PET-OMat-S+D3(BJ) (machine-learned potential) predicts that Al2In2N3P in No. 8 has a volume of 15.1 Å³/atom. OFR2 predicts that zincblende magnesium selenide has a theoretical energy gap of 2.98 eV. Measurements on MgSe (F-43m) find a band gap of 4.05 eV (zinc blende, 300 K). MS2 gives AlBP2 in P-4m2 (-1% biaxial strain in the (001) plane) a volume of 15.5 Å³/atom. r2SCAN gives Al2Sr2Si2PN5 in No. 1 a density ρ of 3.881 g/cm3, an average nearest-neighbour interatomic distance of 1.939 angstrom, a lattice parameter a of 5.458 angstrom, a lattice parameter b of 5.677 angstrom, a c lattice constant of 6.017 angstrom and an avg. distance from N to its 2 NNs of 1.797 angstrom.